* Zr3GeO (Cmcm): r²SCAN ratio of the second-largest to the largest principal plasma energy 0.89, solar absorptance of a flat surface 45 %, visible light transmittance of a film 10 nm thick 24 %, localized surface plasmon resonance quality factor −ε1/ε2 at 633 nm 0.00, reflectance R at λ = 633 nm 50 %, difference in reflectivity between polarization directions at a wavelength of 633 nm 7 points
* AlTa3N4 (Pm-3m): r²SCAN ratio of the second-largest to the largest principal plasma energy 1, solar absorptance of a flat surface 10 %, visible light transmittance of a film 200 nm thick 0.00 %, localized surface plasmon resonance quality factor −ε1/ε2 at 555 nm 5.05, reflectance R at λ = 555 nm 92 %, difference in reflectivity between polarization directions at a wavelength of 555 nm 0 points
* U2Fe3Co (R-3m): r²SCAN ratio of the second-largest to the largest principal plasma energy 0.94, solar absorptance of a flat surface 36 %, visible light transmittance of a film 10 nm thick 15 %, localized surface plasmon resonance quality factor −ε1/ε2 at 633 nm 0.03, reflectance R at λ = 633 nm 61 %, difference in reflectivity between polarization directions at a wavelength of 633 nm 2 points
* CaLaIn6 (Fm-3m): r²SCAN ratio of the second-largest to the largest principal plasma energy 1, solar absorptance of a flat surface 23 %, visible light transmittance of a film 10 nm thick 22 %, localized surface plasmon resonance quality factor −ε1/ε2 at 800 nm 0.79, reflectance R at λ = 800 nm 77 %, difference in reflectivity between polarization directions at a wavelength of 800 nm 0 points
* CuAl4 (P4/nmm): r²SCAN ratio of the second-largest to the largest principal plasma energy 1, solar absorptance of a flat surface 15 %, visible light transmittance of a film 10 nm thick 11 %, localized surface plasmon resonance quality factor −ε1/ε2 at 350 nm 2.12, reflectance R at λ = 350 nm 82 %, difference in reflectivity between polarization directions at a wavelength of 350 nm 2 points
* Hf5BN4 (I4/m): r²SCAN ratio of the second-largest to the largest principal plasma energy 0.82, solar absorptance of a flat surface 35 %, visible light transmittance of a film 10 nm thick 64 %, localized surface plasmon resonance quality factor −ε1/ε2 at 633 nm 1.27, reflectance R at λ = 633 nm 64 %, difference in reflectivity between polarization directions at a wavelength of 633 nm 5 points
* Fe7Co (Im-3m): r²SCAN ratio of the second-largest to the largest principal plasma energy 1, solar absorptance of a flat surface 39 %, visible light transmittance of a film 10 nm thick 24 %, localized surface plasmon resonance quality factor −ε1/ε2 at 633 nm 0.04, reflectance R at λ = 633 nm 53 %, difference in reflectivity between polarization directions at a wavelength of 633 nm 0 points
* Zr9Ru (P4/m): r²SCAN ratio of the second-largest to the largest principal plasma energy 0.64, solar absorptance of a flat surface 37 %, visible light transmittance of a film 10 nm thick 24 %, localized surface plasmon resonance quality factor −ε1/ε2 at 633 nm 0.16, reflectance R at λ = 633 nm 55 %, difference in reflectivity between polarization directions at a wavelength of 633 nm 1 points
* AlMo3O8 (P-1), wavelength: 555, thickness: 200: r²SCAN (remark: only rough, in a semimetal) ratio of the second-largest to the largest principal plasma energy 0.91
* Li16Cu5Al11 (F-43m): r²SCAN ratio of the second-largest to the largest principal plasma energy 1, solar absorptance of a flat surface 35 %, visible light transmittance of a film 10 nm thick 43 %, localized surface plasmon resonance quality factor −ε1/ε2 at 633 nm 0.44, reflectance R at λ = 633 nm 47 %, difference in reflectivity between polarization directions at a wavelength of 633 nm 0 points
* Li2SiSb (P4/mmm): r²SCAN ratio of the second-largest to the largest principal plasma energy 1, solar absorptance of a flat surface 23 %, visible light transmittance of a film 10 nm thick 35 %, localized surface plasmon resonance quality factor −ε1/ε2 at 532 nm 1.98, reflectance R at λ = 532 nm 58 %, difference in reflectivity between polarization directions at a wavelength of 532 nm 80 points
* Sr7LaTa6V2O24 (R3): r²SCAN ratio of the second-largest to the largest principal plasma energy 1, solar absorptance of a flat surface 71 %, visible light transmittance of a film 200 nm thick 6 %, localized surface plasmon resonance quality factor −ε1/ε2 at 555 nm 0.00, reflectance R at λ = 555 nm 9 %, difference in reflectivity between polarization directions at a wavelength of 555 nm 4 points
* Ag2Sn2Te3 (P2_1/c): r2SCAN+rVV10 (remark: only rough, in a semimetal) ratio of the second-largest to the largest principal plasma energy 0.91
* MgCu2 Laves phase: r²SCAN ratio of the second-largest to the largest principal plasma energy 1, solar absorptance of a flat surface 18 %, visible light transmittance of a film 10 nm thick 38 %, localized surface plasmon resonance quality factor −ε1/ε2 at 800 nm 5.17, reflectance R at λ = 800 nm 93 %, difference in reflectivity between polarization directions at a wavelength of 800 nm 0 points
* Sc3SbTe2 (Immm): r2SCAN+rVV10 ratio of the second-largest to the largest principal plasma energy 0.93, solar absorptance of a flat surface 59 %, localized surface plasmon resonance quality factor −ε1/ε2 at 350 nm 0.00, reflectance R at λ = 350 nm 35 %, difference in reflectivity between polarization directions at a wavelength of 350 nm 3 points
* CuW2O6 (R32): r²SCAN ratio of the second-largest to the largest principal plasma energy 0.93, solar absorptance of a flat surface 62 %, visible light transmittance of a film 10 nm thick 64 %, localized surface plasmon resonance quality factor −ε1/ε2 at 633 nm 0.00, reflectance R at λ = 633 nm 31 %, difference in reflectivity between polarization directions at a wavelength of 633 nm 3 points
* Sc2SbBr2 (P-3m1): r²SCAN ratio of the second-largest to the largest principal plasma energy 1, solar absorptance of a flat surface 69 %, visible light transmittance of a film 200 nm thick 7 %, localized surface plasmon resonance quality factor −ε1/ε2 at 555 nm 0.00, reflectance R at λ = 555 nm 15 %, difference in reflectivity between polarization directions at a wavelength of 555 nm 13 points
* Nd3GeS2 (Immm): r²SCAN ratio of the second-largest to the largest principal plasma energy 0.91, solar absorptance of a flat surface 61 %, visible light transmittance of a film 10 nm thick 48 %, localized surface plasmon resonance quality factor −ε1/ε2 at 633 nm 0.00, reflectance R at λ = 633 nm 33 %, difference in reflectivity between polarization directions at a wavelength of 633 nm 4 points
* Bi5Ir2O12 (C2/m): r²SCAN (remark: only rough, in a semimetal) ratio of the second-largest to the largest principal plasma energy 0.59
* NiCuGa4 (P4/mmm): r²SCAN ratio of the second-largest to the largest principal plasma energy 1, solar absorptance of a flat surface 25 %, visible light transmittance of a film 10 nm thick 28 %, localized surface plasmon resonance quality factor −ε1/ε2 at 633 nm 0.51, reflectance R at λ = 633 nm 57 %, difference in reflectivity between polarization directions at a wavelength of 633 nm 2 points
* Hf2Ni2Sn (P4_2/mnm): r²SCAN ratio of the second-largest to the largest principal plasma energy 0.77, solar absorptance of a flat surface 43 %, visible light transmittance of a film 10 nm thick 19 %, localized surface plasmon resonance quality factor −ε1/ε2 at 633 nm 0.00, reflectance R at λ = 633 nm 56 %, difference in reflectivity between polarization directions at a wavelength of 633 nm 1 points
* Ag3In8Ga (C2): r²SCAN ratio of the second-largest to the largest principal plasma energy 0.94, solar absorptance of a flat surface 20 %, visible light transmittance of a film 10 nm thick 14 %, localized surface plasmon resonance quality factor −ε1/ε2 at 633 nm 1.13, reflectance R at λ = 633 nm 81 %, difference in reflectivity between polarization directions at a wavelength of 633 nm 4 points
* SrCaF (P4/nmm): r²SCAN ratio of the second-largest to the largest principal plasma energy 0.66, solar absorptance of a flat surface 43 %, visible light transmittance of a film 10 nm thick 73 %, localized surface plasmon resonance quality factor −ε1/ε2 at 633 nm 1.21, reflectance R at λ = 633 nm 62 %, ⟨ε2^inter⟩ (λ = 800–2500 nm) 16.5
* Ge2TeSe2 (P4/nmm): r²SCAN ratio of the second-largest to the largest principal plasma energy 1, solar absorptance of a flat surface 45 %, visible light transmittance of a film 10 nm thick 12 %, localized surface plasmon resonance quality factor −ε1/ε2 at 633 nm 0.00, reflectance R at λ = 633 nm 55 %, difference in reflectivity between polarization directions at a wavelength of 633 nm 27 points